Calculated properties

Task: estimate the PBEsol+U result for Ba2SrHfTi2O9 (Cmmm) (remark: doubtful).
Answer: mh* (harmonic average over directions) 1.146 m_e

Task: estimate the DFT (LDA) result for In2Al5AsSb6 (Cm).
Answer: mh* (harmonic average over directions) 0.130 m_e